{"formula": "α-titanium", "case": "(0001) face, 15.8-Å-thick slab", "xc": "optB88-vdW", "density of states within about 0.2 eV of the Fermi level [states/eV per atom]": 1.305}
{"formula": "GaIn₅Sb₆", "sg": "Pm, monoclinic", "xc": "PBEsol", "formation energy [eV per atom]": -0.1}
{"formula": "Heusler AlRu₂Ti", "case": "Fe_Ru, 1 out of 16", "xc": "PBEsol", "net spin moment of the cell [μB]": 2.518, "largest spin moment on one atom [μB]": 1.699}
{"formula": "AlInSb₂", "sg": "P4̄m2, tetragonal", "xc": "PBE+D3(BJ)", "elastic constant C44 [GPa]": 31.12, "Poisson's ratio (Hill average)": 0.281, "longitudinal speed of sound in a polycrystal [km/s]": 4.001, "transverse speed of sound in a polycrystal [km/s]": 2.208, "elastic Debye temperature [K]": 230.4}
{"formula": "MoSeTe", "sg": "P6₃mc, hexagonal", "case": "isolated sheet, 2-layer", "xc": "LDA+SOC", "remark": "doubtful", "electron affinity [eV]": 3.8}
{"formula": "Pb₂SSe", "sg": "R3̄m, rhombohedral", "case": "(112̄0) face, 4.2-Å-thick slab", "xc": "PBE", "electron affinity [eV]": 3.1}
{"formula": "NaLaTi₂O₆ (sodium lanthanum titanate)", "sg": "I4̄2m, tetragonal", "case": "(100) face, 5.5-Å-thick slab", "xc": "PBE", "ionization potential [eV]": 5.5}
{"formula": "Mg₄O₅Zn", "sg": "C2/m, monoclinic", "xc": "MACE-MPA-0 (machine-learned potential)", "volume [Å³ per atom]": 10}
{"formula": "Hf₃Si₈TaTi₄", "sg": "Pm, monoclinic", "case": "Al_Si (site 8 of 8), 6.25% Al doping", "xc": "PBEsol", "density of states within about 0.4 eV of the Fermi level [states/eV per atom]": 0.395}
{"formula": "AgAl₂Cu", "sg": "P6̄m2, hexagonal", "xc": "SevenNet-0 (machine-learned potential)", "elastic constant C44 [GPa]": 24.81, "Poisson's ratio (Hill average)": 0.407, "longitudinal speed of sound in a polycrystal [km/s]": 4.556, "transverse speed of sound in a polycrystal [km/s]": 1.801, "elastic Debye temperature [K]": 243.4}
{"formula": "ZrVP", "sg": "Pnma", "case": "(001) surface, 7.8 Å film", "xc": "r2SCAN", "work function [eV]": 3.8}
{"formula": "AlGa₂P₃", "sg": "Imm2, orthorhombic", "case": "(010) face, 17.5-Å-thick slab", "xc": "MS2", "remark": "doubtful: it includes the strain energy of another functional's geometry", "surface energy [J/m²]": 0.9}
{"formula": "Mg4SnGeSi2N8", "sg": "P1", "xc": "r2SCAN", "mean distance from Sn to its 4 nearest neighbours [Å]": 2.043}
{"formula": "WMoGeSi3", "sg": "P4mm", "case": "(110) surface, 9.1 Å film", "xc": "PBE", "remark": "doubtful: it includes the strain energy of another functional's geometry", "surface energy [J/m²]": 2.0}
{"formula": "AsBInP", "sg": "P3m1, trigonal", "case": "Vac_In[0], supercell of 36 atoms", "xc": "PBEsol", "mean outward shift of the defect site's first shell of neighbours [Å]": -0.396, "largest shift of a host atom [Å]": 0.563}
{"formula": "face-centered cubic thorium", "xc": "PET-MAD-S 1.6 (machine-learned potential)", "elastic constant C11 [GPa]": 48.62, "elastic constant C12 [GPa]": 77.59, "elastic constant C44 [GPa]": 45.25, "expt.": "C11 = 75.3 GPa (α, fcc, single crystal, 300 K, adiabatic), C12 = 48.9 GPa (α, fcc, single crystal, 300 K, adiabatic), C44 = 46.63 GPa (α, fcc, single crystal, 240 K)"}
{"formula": "AlGa₃Sb₄", "sg": "Cm, monoclinic", "case": "(010) face, 4.3-Å-thick slab", "xc": "PBE+D4", "ionization potential [eV]": 4.9}
{"formula": "Pd6Bi3SbSe4", "sg": "Cm", "xc": "PBE", "density [g/cm³]": 9.033, "mean distance to the nearest neighbour [Å]": 2.583, "lattice constant a [Å]": 11.99, "lattice constant b [Å]": 8.521, "lattice constant c [Å]": 8.477, "β of the conventional cell [°]": 133.7}
{"formula": "L12 Au₃Cu", "case": "(111) face, 9.2-Å-thick slab", "xc": "PBE+D3", "remark": "doubtful", "density of states within about 0.2 eV of the Fermi level [states/eV per atom]": 0.294}
{"formula": "Ge₂HfN₈Si₂Sn", "sg": "Pm, monoclinic", "xc": "PET-MAD-S 1.6 (machine-learned potential)", "shear modulus (Hill average) [GPa]": 37.73, "Young's modulus (Hill average) [GPa]": 105.7, "highest zone-centre vibration of the computed cell [cm⁻¹]": 990.9, "Poisson's ratio (Hill average)": 0.401, "longitudinal speed of sound in a polycrystal [km/s]": 6.413, "transverse speed of sound in a polycrystal [km/s]": 2.606}
{"formula": "epsilon-Ag₃Sn", "sg": "Pmmn, orthorhombic", "case": "(100) face, 7.1-Å-thick slab", "xc": "r2SCAN", "remark": "doubtful: it includes the strain energy of another functional's geometry", "surface energy [J/m²]": 0.7}
{"formula": "alpha-lithium gallate", "case": "(112̄0) face, 4.4-Å-thick slab", "xc": "PBE", "ionization potential [eV]": 5.5}
{"formula": "NaLiTaNbS6", "sg": "R3", "xc": "HSE06", "calculated band gap [eV]": 2.0}
{"formula": "InO₄ScZn", "sg": "R3m, rhombohedral", "xc": "PBE", "remark": "without LO-TO splitting", "highest zone-center phonon frequency [cm⁻¹]": 596}